Compound & Case & Method & Electron affinity (EA) [eV] \\
\hline
BiSbTe$_3$ & free-standing 2D crystal, uniaxially strained in-plane by -1.5%, normal to a shortest lattice vector & TPSS & 4.20 \\
In$_6$TeS$_2$Se$_3$ & free-standing 2D crystal, +2.4% in-plane biaxial strain & DFT (LDA) & 5.01 \\
PtSe2 & sheet, +3% biaxial strain in its plane & DFT-r2SCAN & 4.54 \\
GaS & free-standing 2D crystal & DFT-PBE & 3.93 \\